orthorhombic Ag₃VO₄ (space group P2₁2₁2) was studied in DFT (r2SCAN), where its magnetization M equals 0.00 μ_B/atom.

Within DFT (r2SCAN), tetragonal Sr₇Al₂Cr₂Ti₄Si₂O₁₇ (space group I4/mmm) (remark: the magnetic order is undecided) is found to have a magnetization M of 0.18 μ_B/atom.

Within r²SCAN+rVV10, monoclinic CoAu₂Mo₂Te₅ (space group P2₁/m) (remark: the magnetic order is undecided) is found to have a magnetization M of 0.00 μ_B/atom.

orthorhombic TaNiB (space group Pnma) was studied in revTPSS, where its magnetization M equals 0.00 μ_B/atom.